ωB97M-V//ωB97X-D3(BJ) run on fragmentation of gaseous WI₂⁺ to WI⁺ and a neutral I atom (remark: not checked against measurements; includes a large, rough spin-orbit shift) finished: dissociation energy D_0 = 2.92 eV
HSE06 on r²SCAN geometries run on In-Ga-O in the amorphous phase (In:Ga at. ratio 3:1), O atom (bonded to 4 In; 3.67 Å from the defect) at an O vacancy (charge +2; the missing O was bonded to 3 In and 1 Ga; nearest metals In at 2.2 Å, Ga at 2.3 Å, In at 2.3 Å, In at 2.8 Å and Ga at 3.1 Å) (remark: such values missed their lab check; a learned potential made the glass) finished: ¹⁷O quadrupolar coupling constant C_Q = 2.35 MHz
transition-state theory on optB88-vdW//r²SCAN+rVV10 run on bare W(110) surface, HfCl4 adsorbed on a full inhibitor layer of HCOOH (bound by HCOOH → CHO2* + ½ H2; 7.4 per nm²), 1.48 nm² cell, gas at 10 Pa (remark: not checked against measurements; with estimated vibrations) finished: log10(θ) at adsorption-desorption equilibrium for the intact molecule, 250 °C, reactions ignored = -0.1
rev-vdW-DF2 run on *CH₃CHCH₂ → *CH₂CHCH₂ + *H on the Co/Si-terminated CoSi(100) facet (remark: this method missed its lab check) finished: activation energy (Ea) relative to the adsorbed reactant state = 0.61 eV, saddle-point energy with respect to the gaseous reactant = -0.71 eV